Calculated properties

Mg3CoPd2Sn3 (space group P-62m, no. 189) / r2SCAN / mean atomic volume: 18.0 Å^3/atom
KBiCrCl6 (space group C2/c, no. 15) / r2SCAN+U+rVV10 / Nv at 300 K: 6.4e+20 per cm³ / valence-band separation Ev1 − Ev2 within the VBM spin channel: 0.00 eV / magnitude of the VBM offset between spin channels: 1.96 eV
Rb2CaNpO4 (space group P2/m, no. 10) / r2SCAN+U / electron occupation of the 2p subshell per oxygen atom: 5.0 / occupied O 2p band center relative to the valence band maximum: -2.87 eV
Ca5Bi3H (space group P63/mcm) / r2SCAN+rVV10 / calculated band gap: 0.15 eV
Dy2CoGa8 (space group P4/mmm, no. 123) / r2SCAN / electronic density of states at the Fermi level N(EF): 0.32 per eV per atom
CeNp5P6 (space group C2/m, no. 12) / r2SCAN / calculated band gap: 0.00 eV
C2H2BClF3N (space group P-1) / r2SCAN+rVV10 / electron effective mass for density of states calculations: 17 mₑ / effective density of states at the conduction band edge at 300 K: 1.8e+21 per cm³ / energy separation between the two lowest conduction bands: 0.00 eV / mh*: 10 mₑ / m*_DOS,h: 10 mₑ / Nv at 300 K: 8.4e+20 per cm³
Cd2SnCl8 (space group I-42m, no. 121) / r2SCAN+rVV10 shifted to the HSE06 gap / optical absorption edge at 1 μm⁻¹ (direct transitions only): 4.45 eV / calculated E_onset − Eg: 0.02 eV / optical absorption edge at 10 μm⁻¹ (direct transitions only): 5.06 eV / direct absorption coefficient at 589 nm: 0.00 per μm / ideal PCE at 0.5 μm absorber thickness (direct transitions only): 0.0 %
LaPdGe2 (space group Cmcm, no. 63) / r2SCAN / mean Bader basin volume V_Bader of La: 22.5 Å^3 / mean Bader basin volume V_Bader of Pd: 20.3 Å^3 / mean Bader basin volume V_Bader of Ge: 21.0 Å^3
SrCu2GaAl2 (space group Cmcm, no. 63) / r2SCAN / average QTAIM charge of Sr: 1.30 e / average QTAIM charge of Cu: -1.16 e / average QTAIM charge of Ga: -0.73 e / average QTAIM charge of Al: 0.88 e
Ra2HgO2Br2 (space group C2/m, no. 12) / HSE06 / calculated band gap: 4.58 eV
Rb2LiUCl6 (space group Fm-3m, no. 225) / r2SCAN+U shifted to the HSE06 gap / n∞: 1.71 / ε∞: 2.93 / n(589 nm): 1.76 / Abbe number: 14 / optical absorption edge at 1 μm⁻¹ (direct transitions only): 2.97 eV / calculated E_onset − Eg: 0.04 eV
Sc4SbN3 (space group P63/mmc, no. 194) / r2SCAN / interband part of Im ε(ω) at a photon energy of 0.5 eV: 36 / interband part of Im ε(ω) at a photon energy of 0.75 eV: 36 / interband part of Im ε(ω) at a photon energy of 1 eV: 36 / interband part of Im ε(ω) at a photon energy of 1.25 eV: 23 / interband part of Im ε(ω) at a photon energy of 1.5 eV: 14 / interband part of Im ε(ω) at a photon energy of 2 eV: 4.7
Na2CeSnSe4 (space group P2/m, no. 10) / HSE06 / size of the largest magnetic moment inside any cerium atomic sphere: 1.00 Bohr magnetons
NiAl8 (space group I4/mmm, no. 139) / r2SCAN / ρλ along the worst axis: 8.44 ×10⁻¹⁶ Ω m²
Th6C3N2H (space group C2/m, no. 12) / r2SCAN / DOS(EF) (with SOC): 0.41 per eV per atom
Mg30NiVO32 (space group P4/mmm, no. 123) / r2SCAN+U / elastic shear modulus: 133 GPa / elastic modulus (E): 317 GPa / Poisson's ratio (μ): 0.19 / density ρ: 3.76 g/cm^3 / hydrostatic bulk modulus: 169 GPa / universal anisotropy index A^U: 0.11
SnGeF6 (space group C2/c, no. 15) / r2SCAN / B0: 22 GPa
monoclinic chromium(III) chloride / r2SCAN+U+rVV10 / average electron effective mass: 4.70 mₑ
Nb3P6TeO24 (space group R3, no. 146) / r2SCAN / E_hull: 14 meV atom⁻¹ / crystal binding energy relative to isolated atoms: 5.65 eV/atom / density ρ: 3.29 g/cm^3 / formation energy with SOC: -2.406 eV/atom
delafossite palladium cobaltate (space group R-3m, no. 166) / r2SCAN+U / total magnetic moment per atom: 0.00 μB/atom
Tl2MgF4 (space group I4/mmm) / r2SCAN / mean Bader basin volume V_Bader of Tl: 27.4 Å^3 / mean Bader basin volume V_Bader of Mg: 4.4 Å^3 / mean Bader basin volume V_Bader of F: 13.8 Å^3
SrNi2Sn2O7 (space group I4/mmm, no. 139) / r2SCAN+U shifted to the HSE06 gap / n∞: 1.97 / ε∞: 3.89 / n(589 nm): 2.02 / Δn (long-wavelength limit): 0.001 / birefringence Δn at 589 nm: 0.004 / Abbe number: 31
Ca3Mg5Ag (space group P-62m, no. 189) / r2SCAN / electronic density of states at the Fermi level N(EF): 0.71 per eV per atom
Sc4PdTe (space group Pnma, no. 62) / r2SCAN / average QTAIM charge of Sc: 1.21 e / average QTAIM charge of Pd: -2.92 e / average QTAIM charge of Te: -1.91 e
Sr2Pt3CuZn4 (space group P-4m2, no. 115) / r2SCAN / CIE 1976 lightness: 83 / color coordinate a*: -1 / b* value: 11 / CIELAB chroma C*: 11
Y2Si4CN6 (space group P21/c) / r2SCAN+SOC / valence-band spin splitting: 0.00 meV / valence-band linear Rashba/Dresselhaus spin-splitting coefficient: 0.00 eV Å / spin-splitting energy ΔE (CB): 0.00 meV / k-linear conduction-band spin-splitting coefficient: 0.00 eV Å
Fr3ICl2 (space group P-3m1, no. 164) / r2SCAN+rVV10 shifted to the HSE06 gap / optical absorption edge at 1 μm⁻¹ (direct transitions only): 4.64 eV / calculated E_onset − Eg: 0.10 eV / optical absorption edge at 10 μm⁻¹ (direct transitions only): 5.71 eV / direct absorption coefficient at 589 nm: 0.00 per μm / ideal PCE at 0.5 μm absorber thickness (direct transitions only): 0.0 %
NiSbS (nickel antimony sulfide) (space group Pmn21, no. 31) / r2SCAN / B0: 94 GPa
Sc2HfIr2 (space group P-3m1) / r2SCAN / B0: 144 GPa
C17H16N2 (space group P-1, no. 2) / HSE06 / calculated band gap: 3.58 eV
GaUBr6 (space group C2/m, no. 12) / r2SCAN+rVV10 / electron occupation of the 4p subshell per bromine atom: 5.1 / occupied Br 4p band center relative to the valence band maximum: -2.31 eV